Calculated properties

[ωB97M-V/SMD//B3LYP-D4 with no outer waters] the aqueous conversion of [Au(C3H2O4)(OH)(H2O)] (square planar, singlet, ligand bound by 2 carboxyl O) to [Au(C3H3O4)(OH)2(H2O)] (square planar, singlet, ligand bound by 1 carboxyl O, protonated at carboxyl O), balanced by liquid water; ligand, in any protonation state: malonate (remark: not checked against measurements): ΔG° at 25 °C = 5.3 kJ/mol
[transition-state theory on HSE06-D3(BJ)//r2SCAN+rVV10] α-cristobalite SiO2(101) terminated by 4.9 non-geminal single silanol groups per nm², reaction O-Co(C5H5)* + MeOH → O-Co(OMe)* + CpH (co-reactant's ligand exchange; following O-H* + CoCp2 → O-Co(C5H5)* + CpH; the grafted Co is bonded to one O and one OH of the surface), A = 1.63 nm² per surface cell (remark: r2SCAN+rVV10 missed its lab check on barriers; a spin crossing wasn't calculated; its electronic state is in doubt; the products lie above the transition state; the reference surface isn't in its lowest form; the reference surface relaxed to a lower form): log k (base 10, s⁻¹) referenced to the adsorbed state, T = 100 °C = 5.6, log k (base 10, s⁻¹) referenced to the adsorbed state, T = 200 °C = 7.1, log k (base 10, s⁻¹) referenced to the adsorbed state, T = 300 °C = 8.1, log k (base 10, s⁻¹) referenced to the adsorbed state, T = 400 °C = 8.8
[HSE06 on r2SCAN geometries] amorphous indium gallium zinc oxide with an atomic ratio of In:Ga:Zn = 4:1:1, O atom (bonded to 3 In and 1 Zn at 2.12 to 2.15 Å), non-defective cell, melt-quench realization 5 (remark: such values missed their lab check; a learned potential made the glass): ¹⁷O quadrupole coupling C_Q (eQV_zz/h) = 2.51 MHz
[r2SCAN molecular dynamics] WS2, tungsten recoil atom, 2H polytype, bonded to 6 S, 150-atom cell at 0 K, r2SCAN+rVV10 lattice, recoil about 3° off [10-10] and 65° from a bonded neighbour, impact parameter 1.4 Å to the W atom 2.8 Å ahead, single trajectory at 35.7 eV recoil energy (remark: may depend on what counts as a vacant site): number of sulfur vacancies remaining = 0.00, number of tungsten vacancies remaining = 0.00